crystal; symmetry; case; theory; electron effective mass m* [m_0]
WMoSe2S2; P-6m2; 2/2 superlattice; PBE+D3(BJ); 0.50